With r²SCAN, we obtain for Co2NiPt (space group I-4m2) a V_zz(Ni) of 0.53 ×10²¹ V/m², a magnitude of e²qQ/h at the Ni site of 2.07 MHz, a frequency of the uppermost Ni NQR line of 1.04 MHz, a V_zz(Pt) of 2.49 ×10²¹ V/m² and a η of the EFG at Pt of 0.00.
With r²SCAN, we obtain for CaIr3Ge7 (space group R-3c) a V_zz(Ir) of 6.76 ×10²¹ V/m² and a η of the EFG at Ir of 0.65.
Calculations on PtCu6Zn2 (space group C2/m) with r²SCAN yield a V_zz(Pt) of -6.85 ×10²¹ V/m² and a η of the EFG at Pt of 0.77.
With r2SCAN+rVV10, we obtain for Tl2Pb3HgCl8 (space group R3m) a V_zz(Hg) of -5.29 ×10²¹ V/m², a η of the EFG at Hg of 0.00, a magnitude of e²qQ/h at the Hg site of 49.5 MHz and a frequency of the uppermost Hg NQR line of 24.7 MHz.
Calculations on MnIrSe4 (space group P2/m) with r2SCAN+rVV10 yield a V_zz(Ir) of -9.41 ×10²¹ V/m² and a η of the EFG at Ir of 0.36.
Calculations on Ti2CrIr2AuAl2 (space group P-4m2) with r²SCAN yield a V_zz(Au) of 2.66 ×10²¹ V/m², a η of the EFG at Au of 0.00, a magnitude of e²qQ/h at the Au site of 35.1 MHz and a frequency of the uppermost Au NQR line of 17.6 MHz.
Calculations on ScZrRhAu (space group P4mm) with r²SCAN yield a V_zz(Rh) of 0.39 ×10²¹ V/m².
With r²SCAN, we obtain for Ca2Au2Zn3 (space group C2/m) a V_zz(Au) of 18.5 ×10²¹ V/m² and a η of the EFG at Au of 0.22.
With r²SCAN, we obtain for Mn3Pd4Pt (space group Cmmm) a V_zz(Pt) of 5.73 ×10²¹ V/m² and a η of the EFG at Pt of 0.92.
With r2SCAN+rVV10, we obtain for BaSr3Ir (space group Pmn2_1) a V_zz(Ba) of 1.20 ×10²¹ V/m², a η of the EFG at Ba of 0.17, a magnitude of e²qQ/h at the Ba site of 6.87 MHz, a frequency of the uppermost Ba NQR line of 3.45 MHz, a V_zz(Ir) of 11.6 ×10²¹ V/m² and a η of the EFG at Ir of 0.27.
With r²SCAN, we obtain for Ni2RhIr2 (space group P-3m1) a V_zz(Ni) of -0.59 ×10²¹ V/m², a magnitude of e²qQ/h at the Ni site of 2.30 MHz and a frequency of the uppermost Ni NQR line of 1.15 MHz.
With r²SCAN, we obtain for BaIr2B2 (space group I4/mmm) a V_zz(Ir) of 33.6 ×10²¹ V/m² and a η of the EFG at Ir of 0.00.
Calculations on Sr2Ag3AuSn4 (space group P-4m2) with r²SCAN yield a V_zz(Au) of -2.83 ×10²¹ V/m² and a η of the EFG at Au of 0.00.
With r2SCAN+rVV10, we obtain for PrAuSb2 (space group P4/nmm) a V_zz(Au) of -2.32 ×10²¹ V/m², a η of the EFG at Au of 0.00, a magnitude of e²qQ/h at the Au site of 30.7 MHz and a frequency of the uppermost Au NQR line of 15.3 MHz.
With r²SCAN, we obtain for Ni2PtSi (space group P4/mmm) a V_zz(Pt) of -22.4 ×10²¹ V/m² and a η of the EFG at Pt of 0.00.
Calculations on AgBi2IrO6 (space group R3) with r²SCAN yield a V_zz(Ir) of 5.32 ×10²¹ V/m², a η of the EFG at Ir of 0.00, a magnitude of e²qQ/h at the Ir site of 105 MHz and a frequency of the uppermost Ir NQR line of 52.4 MHz.